DFT results

r²SCAN+rVV10 shifted to the HSE06 gap run on KP2HS6 [C2/c] finished: refractive index (589 nm, 20° from c) = 2.15, RI at 589 nm (along b) = 2.18, n(589 nm) at 42° from the a axis = 2.38
r²SCAN shifted to the HSE06 gap run on Mg2SnS4 [Pnma] finished: index of refraction for a-polarized light (589 nm) = 2.33, RI at 589 nm (along b) = 2.33, refractive index for 589 nm light polarised parallel to the c-axis = 2.51
r²SCAN shifted to the HSE06 gap + spin-orbit coupling run on orthorhombic BiSCl [Pnma] finished: index of refraction for a-polarized light (589 nm) = 3.28, RI at 589 nm (along b) = 3.21, refractive index for 589 nm light polarised parallel to the c-axis = 3.06
r²SCAN+rVV10 shifted to the HSE06 gap run on trigonal Pb4AtBr7 [P3m1] finished: ordinary refractive index at 589 nm = 2.44, refractive index for 589 nm light polarised parallel to the c-axis = 2.34
r²SCAN+U shifted to the HSE06 gap run on rhombohedral barium calcium nickel fluoride (Ba2CaNi3F12) [R-3m] finished: ordinary refractive index at 589 nm = 1.55, refractive index for 589 nm light polarised parallel to the c-axis = 1.56
r²SCAN shifted to the HSE06 gap run on monoclinic RbBa(NH2)3 [C2/c] finished: RI at 589 nm (along b) = 1.66, n(589 nm) at 12° from the a axis = 1.68, refractive index (589 nm, 10° from c) = 1.73
r²SCAN+rVV10 shifted to the HSE06 gap run on PbAt2 [P63mc] finished: ordinary refractive index at 589 nm = 3.10, refractive index for 589 nm light polarised parallel to the c-axis = 3.14
r²SCAN shifted to the HSE06 gap run on triclinic lithium copper palladium chloride (Li2CuPdCl6) [P1] finished: principal refractive index at 589 nm (36° from b) = 2.20, principal refractive index at 589 nm (54° from b) = 2.53, refractive index (589 nm, 31° from c) = 3.17